DFT results

Formula  Space group  System  Method  Result
rock salt SY  -  -  G0W0@r²SCAN  τe at 2 eV (G₀W₀) 5.45 fs; inelastic mean free path (IMFP) of 2 eV electrons from G₀W₀ 4.5 nm; inelastic mean free path (IMFP) of 5 eV electrons from G₀W₀ 1.1 nm; G0W0 hole lifetime at 2 eV 2.8 fs; G0W0 hole inelastic mean free path at 2 eV 1.7 nm
La2Ni2Te  P-6m2  -  G0W0@r²SCAN  τe at 2 eV (G₀W₀) 8.8 fs; inelastic mean free path (IMFP) of 2 eV electrons from G₀W₀ 0.6 nm; inelastic mean free path (IMFP) of 5 eV electrons from G₀W₀ 0.4 nm; G0W0 hole lifetime at 2 eV 3.0 fs; G0W0 hole inelastic mean free path at 2 eV 0.33 nm
half-Heusler MgPdSb  F-43m  -  G0W0@r²SCAN  τe at 2 eV (G₀W₀) 11.6 fs; inelastic mean free path (IMFP) of 2 eV electrons from G₀W₀ 6.1 nm; inelastic mean free path (IMFP) of 5 eV electrons from G₀W₀ 2.5 nm; G0W0 hole lifetime at 2 eV 4.9 fs; G0W0 hole inelastic mean free path at 2 eV 3.0 nm
Li6MgSn2  Pnnm  -  G0W0@r²SCAN  τe at 2 eV (G₀W₀) 9.5 fs; inelastic mean free path (IMFP) of 2 eV electrons from G₀W₀ 5.1 nm; inelastic mean free path (IMFP) of 5 eV electrons from G₀W₀ 1.3 nm; G0W0 hole lifetime at 2 eV 5.8 fs; G0W0 hole inelastic mean free path at 2 eV 3.0 nm
N3SiV4  P6_3/mmc  start: r²SCAN  G0W0@r²SCAN  τe at 2 eV (G₀W₀) 2.3 fs; inelastic mean free path (IMFP) of 2 eV electrons from G₀W₀ 0.4 nm; G0W0 hole lifetime at 2 eV 3.5 fs; G0W0 hole inelastic mean free path at 2 eV 1.1 nm; inelastic mean free path (IMFP) of 5 eV electrons from G₀W₀ 0.3 nm
BBaRu  P4/nmm  -  G0W0@r²SCAN  τe at 2 eV (G₀W₀) 3.0 fs; inelastic mean free path (IMFP) of 2 eV electrons from G₀W₀ 1.05 nm; inelastic mean free path (IMFP) of 5 eV electrons from G₀W₀ 0.4 nm; G0W0 hole lifetime at 2 eV 2.9 fs; G0W0 hole inelastic mean free path at 2 eV 0.9 nm
Zr2Co2Zn  P4/mbm  start: r²SCAN  G0W0@r²SCAN  τe at 2 eV (G₀W₀) 5.6 fs; inelastic mean free path (IMFP) of 2 eV electrons from G₀W₀ 1.2 nm; G0W0 hole lifetime at 2 eV 4.5 fs; G0W0 hole inelastic mean free path at 2 eV 0.5 nm; inelastic mean free path (IMFP) of 5 eV electrons from G₀W₀ 0.5 nm
AlBa5I4  I4/m  -  G0W0@r²SCAN  τe at 2 eV (G₀W₀) 2.6 fs; inelastic mean free path (IMFP) of 2 eV electrons from G₀W₀ 0.8 nm; inelastic mean free path (IMFP) of 5 eV electrons from G₀W₀ 0.286 nm
BMg2  R-3m  -  G0W0@r²SCAN  τe at 2 eV (G₀W₀) 8.0 fs; inelastic mean free path (IMFP) of 2 eV electrons from G₀W₀ 8.6 nm; inelastic mean free path (IMFP) of 5 eV electrons from G₀W₀ 1.9 nm; G0W0 hole lifetime at 2 eV 5.5 fs; G0W0 hole inelastic mean free path at 2 eV 5.2 nm
BaRh  Cmcm  -  G0W0@r²SCAN  τe at 2 eV (G₀W₀) 3.91 fs; inelastic mean free path (IMFP) of 2 eV electrons from G₀W₀ 1.3 nm; inelastic mean free path (IMFP) of 5 eV electrons from G₀W₀ 0.6 nm; G0W0 hole lifetime at 2 eV 2.5 fs; G0W0 hole inelastic mean free path at 2 eV 0.5 nm
CdPPd5  P4/mmm  -  G0W0@r²SCAN  τe at 2 eV (G₀W₀) 12.6 fs; inelastic mean free path (IMFP) of 2 eV electrons from G₀W₀ 9.0 nm; inelastic mean free path (IMFP) of 5 eV electrons from G₀W₀ 2.4 nm; G0W0 hole lifetime at 2 eV 5.5 fs; G0W0 hole inelastic mean free path at 2 eV 1.22 nm
Ga4Ni3Rh  R3  -  G0W0@r²SCAN  τe at 2 eV (G₀W₀) 8.8 fs; inelastic mean free path (IMFP) of 2 eV electrons from G₀W₀ 4.0 nm; inelastic mean free path (IMFP) of 5 eV electrons from G₀W₀ 2.3 nm; G0W0 hole lifetime at 2 eV 2.9 fs; G0W0 hole inelastic mean free path at 2 eV 0.3 nm
CuRuY  Imma  -  G0W0@r²SCAN  τe at 2 eV (G₀W₀) 5.5 fs; inelastic mean free path (IMFP) of 2 eV electrons from G₀W₀ 1.5 nm; inelastic mean free path (IMFP) of 5 eV electrons from G₀W₀ 0.63 nm; G0W0 hole lifetime at 2 eV 5.9 fs; G0W0 hole inelastic mean free path at 2 eV 1.6 nm
Li6MgAl2  Pnnm  -  G0W0@r²SCAN  τe at 2 eV (G₀W₀) 7.9 fs; inelastic mean free path (IMFP) of 2 eV electrons from G₀W₀ 4.1 nm; inelastic mean free path (IMFP) of 5 eV electrons from G₀W₀ 1.1 nm; G0W0 hole lifetime at 2 eV 2.4 fs; G0W0 hole inelastic mean free path at 2 eV 1.2 nm
RuBe4  I4/m  -  G0W0@r²SCAN  τe at 2 eV (G₀W₀) 8.1 fs; inelastic mean free path (IMFP) of 2 eV electrons from G₀W₀ 5.9 nm; inelastic mean free path (IMFP) of 5 eV electrons from G₀W₀ 1.6 nm; G0W0 hole lifetime at 2 eV 10.3 fs; G0W0 hole inelastic mean free path at 2 eV 3.2 nm
CuPt2Ti  I4/mmm  -  G0W0@r²SCAN  τe at 2 eV (G₀W₀) 4.3 fs; inelastic mean free path (IMFP) of 2 eV electrons from G₀W₀ 1.1 nm; inelastic mean free path (IMFP) of 5 eV electrons from G₀W₀ 1.2 nm; G0W0 hole lifetime at 2 eV 14.4 fs; G0W0 hole inelastic mean free path at 2 eV 3.6 nm
Sc2MgN  P63/mmc  -  G0W0@r²SCAN  τe at 2 eV (G₀W₀) 3.3 fs; inelastic mean free path (IMFP) of 2 eV electrons from G₀W₀ 0.8 nm; inelastic mean free path (IMFP) of 5 eV electrons from G₀W₀ 0.2 nm; G0W0 hole lifetime at 2 eV 2.4 fs; G0W0 hole inelastic mean free path at 2 eV 1.51 nm
InS4Zr2  P2/m  -  G0W0@r²SCAN  τe at 2 eV (G₀W₀) 2.05 fs; inelastic mean free path (IMFP) of 2 eV electrons from G₀W₀ 0.9 nm; inelastic mean free path (IMFP) of 5 eV electrons from G₀W₀ 0.6 nm; G0W0 hole lifetime at 2 eV 8.7 fs; G0W0 hole inelastic mean free path at 2 eV 2.8 nm
MgV4W5  P4/mmm  -  G0W0@r²SCAN  τe at 2 eV (G₀W₀) 8.5 fs; inelastic mean free path (IMFP) of 2 eV electrons from G₀W₀ 2.5 nm; inelastic mean free path (IMFP) of 5 eV electrons from G₀W₀ 0.6 nm; G0W0 hole lifetime at 2 eV 4.1 fs; G0W0 hole inelastic mean free path at 2 eV 0.94 nm
Sr2AuN  Cmcm  -  G0W0@r²SCAN  τe at 2 eV (G₀W₀) 7.8 fs; inelastic mean free path (IMFP) of 2 eV electrons from G₀W₀ 2.5 nm; inelastic mean free path (IMFP) of 5 eV electrons from G₀W₀ 0.9 nm; G0W0 hole lifetime at 2 eV 1.5 fs; G0W0 hole inelastic mean free path at 2 eV 0.45 nm
Hf2Si2Zr  P4/mbm  -  G0W0@r²SCAN  τe at 2 eV (G₀W₀) 8.1 fs; inelastic mean free path (IMFP) of 2 eV electrons from G₀W₀ 3.2 nm; inelastic mean free path (IMFP) of 5 eV electrons from G₀W₀ 0.6 nm; G0W0 hole lifetime at 2 eV 4.4 fs; G0W0 hole inelastic mean free path at 2 eV 1.3 nm
B2Mo3  P4/mbm  -  G0W0@r²SCAN  τe at 2 eV (G₀W₀) 6.9 fs; inelastic mean free path (IMFP) of 2 eV electrons from G₀W₀ 2.2 nm; inelastic mean free path (IMFP) of 5 eV electrons from G₀W₀ 0.9 nm; G0W0 hole lifetime at 2 eV 10.9 fs; G0W0 hole inelastic mean free path at 2 eV 5.4 nm
NNa2Sr4  I4_1/amd  -  G0W0@r²SCAN  τe at 2 eV (G₀W₀) 2.9 fs; inelastic mean free path (IMFP) of 2 eV electrons from G₀W₀ 0.6 nm; inelastic mean free path (IMFP) of 5 eV electrons from G₀W₀ 0.2 nm; G0W0 hole lifetime at 2 eV 3.8 fs; G0W0 hole inelastic mean free path at 2 eV 0.9 nm
Ni2Sc3  R-3  -  G0W0@r²SCAN  τe at 2 eV (G₀W₀) 3.02 fs; inelastic mean free path (IMFP) of 2 eV electrons from G₀W₀ 0.5 nm; inelastic mean free path (IMFP) of 5 eV electrons from G₀W₀ 0.2 nm; G0W0 hole lifetime at 2 eV 6.0 fs; G0W0 hole inelastic mean free path at 2 eV 0.3 nm
In3S2Te2  C2/m  -  G0W0@r²SCAN  τe at 2 eV (G₀W₀) 4.4 fs; inelastic mean free path (IMFP) of 2 eV electrons from G₀W₀ 2.1 nm; inelastic mean free path (IMFP) of 5 eV electrons from G₀W₀ 1.3 nm; G0W0 hole lifetime at 2 eV 7.2 fs; G0W0 hole inelastic mean free path at 2 eV 2.87 nm
Heusler MnPd2Sn  -  start: r²SCAN  G0W0@r²SCAN  τe at 2 eV (G₀W₀) 5.9 fs; inelastic mean free path (IMFP) of 2 eV electrons from G₀W₀ 1.6 nm; G0W0 hole lifetime at 2 eV 8.5 fs; G0W0 hole inelastic mean free path at 2 eV 2.2 nm; inelastic mean free path (IMFP) of 5 eV electrons from G₀W₀ 1.5 nm; λ_maj/λ_min for electrons at 2 eV (G0W0) 9.0
CuMgY4  F-43m  -  G0W0@r²SCAN  τe at 2 eV (G₀W₀) 3.0 fs; inelastic mean free path (IMFP) of 2 eV electrons from G₀W₀ 0.3 nm; inelastic mean free path (IMFP) of 5 eV electrons from G₀W₀ 0.1 nm; G0W0 hole lifetime at 2 eV 1.7 fs; G0W0 hole inelastic mean free path at 2 eV 0.4 nm
Sc2InAl  P4/mmm  -  G0W0@r²SCAN  τe at 2 eV (G₀W₀) 4.2 fs; inelastic mean free path (IMFP) of 2 eV electrons from G₀W₀ 1.4 nm; inelastic mean free path (IMFP) of 5 eV electrons from G₀W₀ 0.51 nm; G0W0 hole lifetime at 2 eV 4.4 fs; G0W0 hole inelastic mean free path at 2 eV 2.4 nm
C2HfZr3  P-3m1  -  G0W0@r²SCAN  τe at 2 eV (G₀W₀) 3.8 fs; inelastic mean free path (IMFP) of 2 eV electrons from G₀W₀ 2.2 nm; inelastic mean free path (IMFP) of 5 eV electrons from G₀W₀ 0.44 nm; G0W0 hole lifetime at 2 eV 2.2 fs; G0W0 hole inelastic mean free path at 2 eV 0.5 nm
CGaHf2  P6_3/mmc  -  G0W0@r²SCAN  τe at 2 eV (G₀W₀) 9.1 fs; inelastic mean free path (IMFP) of 2 eV electrons from G₀W₀ 5.9 nm; inelastic mean free path (IMFP) of 5 eV electrons from G₀W₀ 1.0 nm; G0W0 hole lifetime at 2 eV 5.5 fs; G0W0 hole inelastic mean free path at 2 eV 2.1 nm
As2NaSn2  R-3m  -  G0W0@r²SCAN  τe at 2 eV (G₀W₀) 11.4 fs; inelastic mean free path (IMFP) of 2 eV electrons from G₀W₀ 6.0 nm; inelastic mean free path (IMFP) of 5 eV electrons from G₀W₀ 1.65 nm; G0W0 hole lifetime at 2 eV 3.4 fs; G0W0 hole inelastic mean free path at 2 eV 1.8 nm
B4Ta3  Immm  -  G0W0@r²SCAN  τe at 2 eV (G₀W₀) 14.0 fs; inelastic mean free path (IMFP) of 2 eV electrons from G₀W₀ 9.5 nm; inelastic mean free path (IMFP) of 5 eV electrons from G₀W₀ 1.57 nm; G0W0 hole lifetime at 2 eV 17.9 fs; G0W0 hole inelastic mean free path at 2 eV 9.6 nm